According to HSE, As on O's site in wurtzite ZnO (P63mc) (charge +1, spin 1, about C1 symmetry) has a total spin population on the As atoms of 1.12 electrons, a total spin population on the O atoms of 0.54 electrons and a total spin population on the Zn atoms of 0.34 electrons.
According to HSE, the complex formed by a substitutional As dopant and a substitutional Zn dopant (As_Si–Zn_Si) in Si (net charge +1, S = 1 spin state, roughly trigonal (C_3v)) (remark: the ground state is unsure; probably depends on the cell's size) has a total spin population on the As atoms of 0.01 electrons, a total spin population on the Si atoms of 1.76 electrons and a total spin population on the Zn atoms of 0.23 electrons.